Ru3AgCu4 intermetallic in Cm, No. 8, cell parameters taken from Co3AgCu4 by HSE -> calculated band gap 0.00 eV
Cu7S5SeTe in R3m, No. 160, at a pressure of 6 GPa by r²SCAN -> density of states within about 0.4 eV of the Fermi level 0.680 states/eV per atom
BaCuTeF in P4/nmm, No. 129 by GGA-PBEsol -> mean electron effective mass 0.33 electron masses
Ir12Co2Ni intermetallic in I4/m, No. 87 by PBEsol+DMFT -> largest lasting moment of a d shell in the paramagnet 0.545 μB, largest instantaneous moment of a d shell 1.577 μB, mass enhancement of the quasiparticles 1.276
C2H2Cl4 in P21/c, No. 14 by HSE06+D3(BJ) -> calculated smallest direct gap 6.900 eV, hole mass (harmonic mean over directions) 3.316 m_e
PbHg4SeTe4 in Imm2, No. 44 by r²SCAN-L -> mean electron effective mass 0.32 electron masses
CdIn2GeBi4 in I-42m, No. 121 by MACE-MPA-0 (machine-learned potential) -> bulk modulus 32 GPa
zirconium platinum nickel germanide (Zr3Pt2NiGe3) in P3m1, No. 156 by r²SCAN+SOC -> volume 18.7 Å³ per atom
Y2Ir6B in Fm-3m, +1% biaxial strain in the (001) plane by r²SCAN -> volume 15.5 Å³ per atom
PtNi7 intermetallic in Cmmm, No. 65 by r²SCAN -> density of states within about 0.2 eV of the Fermi level 1.248 states/eV per atom, spin polarisation near the Fermi level -78.29 %, largest spin moment on one atom 0.770 μB
ZrMnPd6 intermetallic in P4/mmm, No. 123 by GGA-PBEsol -> formation energy -0.53 eV per atom
CaHg3STe3 in Amm2, No. 38 by N12 -> volume 34.8 Å³ per atom